DFT results

Ni3Cu7(010) (C2/m), 7.1 Å thick film | MS-PBEl | near-Fermi-level density of states (DOS, window half-width ≈ 0.2 eV): 0.761 states/eV per atom
BaMg2Ag2Ga2 (R-3m), (10-11) surface, 11.6 Å film | optPBE-vdW (remark: doubtful) | near-Fermi-level density of states (DOS, window half-width ≈ 0.2 eV): 0.461 states/eV per atom
YbAu3(100) (Pmmn), 9.9 Å thick film | BEEF-vdW (remark: doubtful) | near-Fermi-level density of states (DOS, window half-width ≈ 0.2 eV): 0.322 states/eV per atom
ScMnGe (P4/nmm) | HSE03 | near-Fermi-level density of states (DOS, window half-width ≈ 0.2 eV): 0.427 states/eV per atom | spin polarization P close to the Fermi level: -54.02 % | largest atomic spin magnetic moment: 3.816 Bohr magnetons
V5Ru2(100) (C2/m), 9.3 Å thick film | LDA | near-Fermi-level density of states (DOS, window half-width ≈ 0.2 eV): 1.109 states/eV per atom
CTa2, (11-20)-oriented slab, thickness ≈ 8 Å, Sc substituted for the outermost Ta | r²SCAN | near-Fermi-level density of states (DOS, window half-width ≈ 0.2 eV): 0.762 states/eV per atom
U2Ir2Sn (P4/mbm) | PBEsol+SOC (remark: doubtful) | near-Fermi-level density of states (DOS, window half-width ≈ 0.2 eV): 1.925 states/eV per atom | largest atomic spin magnetic moment: 0.636 Bohr magnetons | magnitude of the largest atomic orbital magnetic moment: 1.060 Bohr magnetons
HfZr3NbN5 (I4mm) | optPBE-vdW (remark: doubtful) | near-Fermi-level density of states (DOS, window half-width ≈ 0.2 eV): 0.353 states/eV per atom
LuCo2Ge2 (I4/mmm) | PBEsol | near-Fermi-level density of states (DOS, window half-width ≈ 0.2 eV): 0.589 states/eV per atom
Y2Pd2Cu3 (C2/m) | PBEsol | near-Fermi-level density of states (DOS, window half-width ≈ 0.2 eV): 0.485 states/eV per atom
AuSb2S2 (P21/m), sheet, 2 layers | LDA (remark: doubtful: the k-mesh, or the interpolation on it, may be too coarse) | near-Fermi-level density of states (DOS, window half-width ≈ 0.2 eV): 0.225 states/eV per atom
Mg3Au2In (P4/mmm) | HSE06 | near-Fermi-level density of states (DOS, window half-width ≈ 0.2 eV): 0.289 states/eV per atom
Y2FeC2 (C2/m) | r2SCAN+rVV10 | near-Fermi-level density of states (DOS, window half-width ≈ 0.2 eV): 0.452 states/eV per atom | spin polarization P close to the Fermi level: -34.65 % | largest atomic spin magnetic moment: 1.869 Bohr magnetons
CaGe2, (11-20)-oriented slab, ~10 Å thick | MS-PBEl | near-Fermi-level density of states (DOS, window half-width ≈ 0.2 eV): 0.540 states/eV per atom
HfPd8Al2(010) (Immm), 10.3 Å thick film | r2SCAN+SOC | near-Fermi-level density of states (DOS, window half-width ≈ 0.2 eV): 0.308 states/eV per atom
Sn4SbP2(10-11) (R-3m), 10.5 Å thick film | HISS | near-Fermi-level density of states (DOS, window half-width ≈ 0.2 eV): 0.278 states/eV per atom